Simulation summary

Q: What does HSE06 on r2SCAN geometries give for an In atom (neighbours O at 2.07, 2.12 and 2.15 Å; nearest metal Ga at 3.15 Å; 1.52 Å from the defect) with the most spin in its sphere at an O vacancy (charge +1; the missing O was bonded to 2 In and 1 Zn; nearest metals In at 1.5 Å, In at 2.5 Å, Zn at 2.7 Å, Ga at 3.2 Å and In at 3.5 Å) in amorphous indium gallium zinc oxide with an atomic ratio of In:Ga:Zn = 3:1:1 (remark: not checked against measurements; a learned potential made the glass; this method's Ga and In couplings were 30 to 70% too small in two measured radicals; the isotropic part lacks core polarization; this form is never the stable one in HSE06)?
A: The isotropic ¹¹⁵In hyperfine coupling is 6645 MHz, the principal ¹¹⁵In hyperfine value (smallest in size) is 6536 MHz, the principal ¹¹⁵In hyperfine value (middle in size) is 6545 MHz and the principal ¹¹⁵In hyperfine value (largest in size) is 6853 MHz.

Task: estimate the LAK on r2SCAN geometries result for an In atom (neighbours O at 2.05, 2.12, 2.12, 2.15, 2.19 and 2.61 Å; nearest metal Zn at 3.12 Å; 4.78 Å from the defect) at an O vacancy (charge +1; the missing O was bonded to 2 In and 1 Zn; nearest metals In at 2.0 Å, Zn at 2.1 Å, In at 2.2 Å, Ga at 3.5 Å and In at 3.5 Å) in amorphous indium gallium zinc oxide with an atomic ratio of In:Ga:Zn = 4:2:3 (remark: not checked against measurements; a learned potential made the glass; it may ionize in a larger cell; the isotropic part lacks core polarization; this form is never the stable one in HSE06).
Answer: isotropic ¹¹⁵In hyperfine coupling 69.6 MHz, principal ¹¹⁵In hyperfine value (smallest in size) 68.0 MHz, principal ¹¹⁵In hyperfine value (middle in size) 68.1 MHz and principal ¹¹⁵In hyperfine value (largest in size) 72.6 MHz

Task: estimate the HSE06 on r2SCAN geometries result for an In atom (neighbours O at 2.10, 2.11, 2.12, 2.13 and 2.16 Å; H at 2.09 Å; nearest metal Zn at 3.10 Å; 2.09 Å from the defect) at interstitial H (charge 0; as H on metal; nearest metals Zn at 1.7 Å, In at 2.1 Å, Zn at 2.4 Å, Zn at 2.9 Å and In at 3.0 Å) in non-crystalline In-Zn oxide of metal composition In:Zn = 1:1 (remark: a learned potential made the glass; the structure isn't a minimum in HSE06; this method's Ga and In couplings were 30 to 70% too small in two measured radicals; the isotropic part lacks core polarization; this form is never the stable one in HSE06).
Answer: isotropic ¹¹⁵In hyperfine coupling -239 MHz, principal ¹¹⁵In hyperfine value (smallest in size) -211 MHz, principal ¹¹⁵In hyperfine value (middle in size) -252 MHz and principal ¹¹⁵In hyperfine value (largest in size) -254 MHz

Q: What does LAK on r2SCAN geometries give for an In atom (neighbours O at 2.07, 2.10, 2.13, 2.16 and 2.32 Å; nearest metal Zn at 2.97 Å; 4.09 Å from the defect) at an O vacancy holding two H (charge +1; as one H on metal and a hydroxyl; the missing O was bonded to 1 In, 1 Ga and 1 Zn; nearest metals Ga at 1.7 Å, Zn at 2.0 Å, Zn at 2.9 Å, In at 3.0 Å and In at 3.6 Å) in amorphous InGaZnO4 with a low mass density of 5.24 g cm⁻³ (remark: not checked against measurements; a learned potential made the glass; the isotropic part lacks core polarization)?
A: The isotropic ¹¹⁵In hyperfine coupling is 209 MHz, the principal ¹¹⁵In hyperfine value (smallest in size) is 205 MHz, the principal ¹¹⁵In hyperfine value (middle in size) is 206 MHz and the principal ¹¹⁵In hyperfine value (largest in size) is 216 MHz.

Task: estimate the HSE06 on r2SCAN geometries result for an In atom (neighbours O at 2.12, 2.12, 2.18, 2.19 and 2.23 Å; nearest metal Ga at 3.30 Å; 5.07 Å from the defect) at an O vacancy (charge +1; the missing O was bonded to 4 In; nearest metals In at 2.0 Å, In at 2.2 Å, In at 2.3 Å, In at 3.0 Å and Ga at 3.2 Å) in non-crystalline In-Ga oxide of metal composition In:Ga = 3:1 (remark: not checked against measurements; a learned potential made the glass; it may ionize in a larger cell; this method's Ga and In couplings were 30 to 70% too small in two measured radicals; the isotropic part lacks core polarization; this form is never the stable one in HSE06).
Answer: isotropic ¹¹⁵In hyperfine coupling 138 MHz, principal ¹¹⁵In hyperfine value (smallest in size) 138 MHz, principal ¹¹⁵In hyperfine value (middle in size) 138 MHz and principal ¹¹⁵In hyperfine value (largest in size) 139 MHz

Task: estimate the LAK on r2SCAN geometries result for an In atom (neighbours O at 2.07, 2.08, 2.10 and 2.26 Å; nearest metal Zn at 2.98 Å; 2.16 Å from the defect) at an O vacancy (charge +1; the missing O was bonded to 3 In; nearest metals In at 1.9 Å, In at 2.2 Å, In at 2.9 Å, Zn at 3.1 Å and Zn at 3.2 Å) in non-crystalline In-Zn oxide of metal composition In:Zn = 1:5 (remark: not checked against measurements; a learned potential made the glass; it may ionize in a larger cell; the isotropic part lacks core polarization; this form is never the stable one in HSE06).
Answer: isotropic ¹¹⁵In hyperfine coupling 999 MHz, principal ¹¹⁵In hyperfine value (smallest in size) 947 MHz, principal ¹¹⁵In hyperfine value (middle in size) 952 MHz and principal ¹¹⁵In hyperfine value (largest in size) 1098 MHz

Task: estimate the DFT-r2SCAN result for an In atom (neighbours O at 2.04, 2.05 and 2.09 Å; nearest metal Ga at 3.31 Å; 1.66 Å from the defect) with the most spin in its sphere at an O vacancy (charge +1; the missing O was bonded to 3 In; nearest metals In at 1.7 Å, In at 2.2 Å, In at 2.3 Å, In at 3.2 Å and In at 3.6 Å) in amorphous indium gallium zinc oxide with an atomic ratio of In:Ga:Zn = 10:1:1 (remark: not checked against measurements; a learned potential made the glass; this method's Ga and In couplings were 30 to 70% too small in two measured radicals; the isotropic part lacks core polarization; this form is never the stable one in HSE06).
Answer: isotropic ¹¹⁵In hyperfine coupling 3409 MHz, principal ¹¹⁵In hyperfine value (smallest in size) 3309 MHz, principal ¹¹⁵In hyperfine value (middle in size) 3311 MHz and principal ¹¹⁵In hyperfine value (largest in size) 3608 MHz

Q: What does LAK on r2SCAN geometries give for an In atom (neighbours O at 2.04, 2.07, 2.11, 2.15 and 2.31 Å; nearest metal Ga at 3.03 Å; 5.08 Å from the defect) at an O vacancy (charge +1; the missing O was bonded to 2 In and 1 Ga; nearest metals In at 2.0 Å, In at 3.0 Å, Ga at 3.1 Å, Ga at 3.2 Å and Ga at 3.3 Å) in non-crystalline In-Ga oxide of metal composition In:Ga = 1:1 (remark: not checked against measurements; a learned potential made the glass; the isotropic part lacks core polarization; this form is never the stable one in HSE06)?
A: The isotropic ¹¹⁵In hyperfine coupling is 110 MHz, the principal ¹¹⁵In hyperfine value (smallest in size) is 107 MHz, the principal ¹¹⁵In hyperfine value (middle in size) is 108 MHz and the principal ¹¹⁵In hyperfine value (largest in size) is 117 MHz.

Task: estimate the LAK on r2SCAN geometries result for an In atom (neighbours O at 2.07, 2.10, 2.16, 2.21, 2.41 and 2.47 Å; nearest metal Ga at 2.88 Å; 4.02 Å from the defect) at an O vacancy (charge +1; the missing O was bonded to 1 In and 2 Ga; nearest metals Ga at 1.7 Å, In at 2.1 Å, Ga at 2.5 Å, In at 3.1 Å and Ga at 3.6 Å) in non-crystalline In-Ga oxide of metal composition In:Ga = 1:2 (remark: not checked against measurements; a learned potential made the glass; the isotropic part lacks core polarization; this form is never the stable one in HSE06).
Answer: isotropic ¹¹⁵In hyperfine coupling 99.0 MHz, principal ¹¹⁵In hyperfine value (smallest in size) 97.0 MHz, principal ¹¹⁵In hyperfine value (middle in size) 97.0 MHz and principal ¹¹⁵In hyperfine value (largest in size) 102 MHz

Task: estimate the LAK on r2SCAN geometries result for an In atom (neighbours O at 2.09, 2.12 and 2.13 Å; nearest metal Zn at 2.94 Å; 2.29 Å from the defect) with the most spin in its sphere at an O vacancy holding one H (charge 0; as H on metal; the missing O was bonded to 2 In and 2 Zn; nearest metals Zn at 1.9 Å, Zn at 2.1 Å, In at 2.1 Å, In at 2.3 Å and In at 3.7 Å) in amorphous indium gallium zinc oxide with an atomic ratio of In:Ga:Zn = 5:1:6 (remark: not checked against measurements; a learned potential made the glass; the isotropic part lacks core polarization; this form is never the stable one in HSE06).
Answer: isotropic ¹¹⁵In hyperfine coupling 1885 MHz, principal ¹¹⁵In hyperfine value (smallest in size) 1816 MHz, principal ¹¹⁵In hyperfine value (middle in size) 1821 MHz and principal ¹¹⁵In hyperfine value (largest in size) 2019 MHz

Q: What does DFT-r2SCAN give for an In atom (neighbours O at 2.07, 2.08, 2.15 and 2.18 Å; nearest metal In at 3.16 Å; 1.89 Å from the defect) with the most spin in its sphere at an O vacancy holding one H (charge 0; as H on metal; the missing O was bonded to 3 In and 1 Ga; nearest metals In at 1.8 Å, In at 1.9 Å, In at 2.5 Å, In at 3.3 Å and In at 3.4 Å) in amorphous indium gallium zinc oxide with an atomic ratio of In:Ga:Zn = 4:1:1 (remark: not checked against measurements; a learned potential made the glass; it may ionize in a larger cell; this method's Ga and In couplings were 30 to 70% too small in two measured radicals; the isotropic part lacks core polarization; this form is never the stable one in HSE06)?
A: The isotropic ¹¹⁵In hyperfine coupling is 1748 MHz, the principal ¹¹⁵In hyperfine value (smallest in size) is 1692 MHz, the principal ¹¹⁵In hyperfine value (middle in size) is 1697 MHz and the principal ¹¹⁵In hyperfine value (largest in size) is 1856 MHz.

Task: estimate the LAK on r2SCAN geometries result for an In atom (neighbours O at 2.07, 2.13, 2.14, 2.16 and 2.31 Å; nearest metal Zn at 3.04 Å; 4.37 Å from the defect) at an O vacancy (charge +1; the missing O was bonded to 3 Zn; nearest metals Zn at 1.7 Å, Zn at 1.8 Å, Zn at 2.1 Å, Zn at 2.9 Å and Zn at 3.2 Å) in non-crystalline In-Zn oxide of metal composition In:Zn = 1:2 (remark: not checked against measurements; a learned potential made the glass; it may ionize in a larger cell; the isotropic part lacks core polarization; this form is never the stable one in HSE06).
Answer: isotropic ¹¹⁵In hyperfine coupling 58.8 MHz, principal ¹¹⁵In hyperfine value (smallest in size) 57.7 MHz, principal ¹¹⁵In hyperfine value (middle in size) 58.2 MHz and principal ¹¹⁵In hyperfine value (largest in size) 60.4 MHz